Compound & Case & Functional & Remark & Gibbs energy rise at 25 °C (between the two points that set ωB97M-V's barrier) [kJ/mol] \\
\hline
hafnium–oxygen bond rupture by H2O2 in water, with the oxygen–oxygen bond preserved, for the Hf(OSiH3)2(OH)–OSiH3 cluster representing hafnium silicate & 3 additional explicit waters, etchant concentration 1 mol/L, via initial coordination of the entering group to the metal & B3LYP-D4/C-PCM & this method missed its lab check; the metal has fewer neighbors than in many solids, so may react far more easily than its film; the metal may hold too few waters; ωB97M-V's barriers on metals are below measured ones; forms with a further bridge, which can be much lower, were left out & 46.8 \\
cleavage of the Al–O bond by aqueous HF2⁻ in the AlCl2(H2O)-OAl(OH)2(H2O) cluster model of Al2O3 & 3 additional explicit waters, etchant concentration 1 mol/L, via initial coordination of the entering group to the metal & B3LYP-D4/C-PCM & this method missed its lab check; the metal has fewer neighbors than in many solids, so may react far more easily than its film; the metal may hold too few waters; ωB97M-V's barriers on metals are below measured ones; forms with a further bridge, which can be much lower, were left out & 21.0 \\
the aqueous oxidation of the Si-Si bond of Si(OH)3-Si(GeH3)3 (a cluster model of SiGe) by peracetic acid & 3 further explicit waters, etchant at 1 mol/L, multistep oxidation & B3LYP-D4/C-PCM & this method missed its lab check & 72.9 \\
aqueous-phase rupture of the In–O linkage in In(OH)2(H2O)-OIn(OH)2(H2O), a cluster mimicking In2O3, by HF2⁻ in the presence of NH4⁺ & 3 extra explicit H2O, [preassociated etchant] = 1 M, via initial coordination of the entering group to the metal & B3LYP-D4/C-PCM & this method missed its lab check; the metal has fewer neighbors than in many solids, so may react far more easily than its film; the metal may hold too few waters; ωB97M-V's barriers on metals are below measured ones; forms with a further bridge, which can be much lower, were left out & 45.9 \\
Si-C bond cleavage of the Si(OH)3-C6H5 cluster by molecular HF in aqueous solution (pristine or plasma-exposed low-k film model) & direct mechanism with no adduct intermediate, 3 additional explicit waters, etchant concentration 1 mol/L & B3LYP-D4/C-PCM & this method missed its lab check & 111.0 \\
cleavage of the Si–Ge bond by aqueous OH⁻ in the SiF3-Ge(SiH3)3 cluster model of SiGe & microsolvated by 3 extra waters, 1 mol/L etchant, associative route & B3LYP-D4/C-PCM & this method missed its lab check; rough, as its top isn't a saddle; ωB97M-V's barriers for Ge and SiGe are far above those from measured etch rates & 35.7 \\
Si-Si bond cleavage in SiH(SiH3)2-SiH3 (a cluster model of silicon) by F⁻ in aqueous solution & 1 M etchant, no further explicit water, associative path & B3LYP-D4/C-PCM & this method missed its lab check; rough, as its top isn't a saddle; with so few waters the barrier may be far off & 64.8 \\
cleavage of the In–P bond by aqueous OH⁻ in the In(OH)2(H2O)-PH2 cluster model of InP & 1 extra explicit H2O, 1 M etchant, hydrolysis & B3LYP-D4/C-PCM & this method missed its lab check; the metal has fewer neighbors than in many solids, so may react far more easily than its film; the metal may hold too few waters; with so few waters the barrier may be far off; ωB97M-V's barriers on metals are below measured ones & 129.0 \\
the aqueous cleavage of the Si-N bond of SiF3-N(SiH3)2 (a cluster model of silicon nitride) by HF & 1 further explicit water, etchant at 1 mol/L, associative path & B3LYP-D4/C-PCM & this method missed its lab check; ωB97M-V's Si-N barriers are far below those from measured etch rates & 71.7 \\
the aqueous cleavage of the W-O bond of WO2(OH)-OWO2OH (a cluster model of WO3) by acid hydrolysis with H3O⁺ & no further explicit waters, etchant at 1 mol/L, hydrolysis & B3LYP-D4/C-PCM & this method missed its lab check; rough, as its top isn't a saddle; the metal has fewer neighbors than in many solids, so may react far more easily than its film; the metal may hold too few waters; with so few waters the barrier may be far off; ωB97M-V's barriers on metals are below measured ones; forms with a further bridge, which can be much lower, were left out & 36.5 \\
reaction of NH2OH, via its O atom, with the SiO2 cluster model Si(OSiH3)2F-OSiH3 that breaks the Si–O bond in aqueous solution & microsolvated by 3 extra waters, 1 mol/L etchant, associative route & B3LYP-D4/C-PCM & this method missed its lab check & 78.0 \\
the aqueous oxidation of the Si-Si bond of SiH(OSiH3)(SiH3)-SiH3 (a cluster model of silicon's native oxide) by H2O2 with NH3 & 3 further explicit waters, etchant at 1 mol/L, its parts already together, multistep oxidation & B3LYP-D4/C-PCM & this method missed its lab check & 51.1 \\
Si(OSiH3)(SiH3)2-H + NH2O⁻ (Si-H cleavage in water, Si native oxide cluster model) & microsolvated by 3 extra waters, 1 mol/L etchant, associative route & B3LYP-D4/C-PCM & this method missed its lab check & 61.0 \\
the aqueous cleavage of the Si-C bond of Si(OSiH3)(OH)2-CH3 (a cluster model of a low-k organosilicate) by F⁻ with NH4⁺ & 3 further explicit waters, etchant at 1 mol/L, its parts already together, associative path & B3LYP-D4/C-PCM & this method missed its lab check & 192.8 \\